First-principles data

Formula  Space group  Theory  Mixing enthalpy (reference states: Si and Ge, both in space group P63/mmc) [meV atom⁻¹]
SiGe3  Imm2, #44  HSE06  9.655